Computed values

Within PBE+D3(BJ), the (100) surface of Rb2S3 in Cmc21, orthorhombic (slab thickness = 3.7 Å) is found to have a computed smallest valence-to-conduction band gap at the same k-point of 1.770 eV.
Neutral nitrogen at an interstitial site (N(i)) in ordered TaWGe0.5Si3.5 in Cm, monoclinic (periodic cell with 36 atoms) was studied in PBE, where its density of states within about 0.4 eV of the Fermi energy equals 0.255 states/eV per atom.
Within PBE, a neutral missing tin atom (V(Sn)) (next to 2 S and 4 Se) in a sheet of S3Se3Sn2Ta (periodic cell with 27 atoms) is found to have a height difference Δz between the highest and lowest atoms of 3.438 Å, an average outward displacement of the defect's nearest neighbors of 0.011 Å and a maximum host-atom displacement of 0.415 Å.
Cobalt-site platinum (Pt(Co)) in Co2Fe5 in Fmmm, orthorhombic (+1.2% biaxial strain in the (001) plane (cubic {110}), 25% Pt substitution) was studied in PBE, where its lattice parameter a equals 2.871 Å, its unit cell dimension b equals 4.078 Å, its unit-cell parameter c equals 28.44 Å, its average bond length at the dopant site (8 nearest neighbors) equals 2.549 Å and its per-atom volume change ΔV/V0 equals 1.889 %.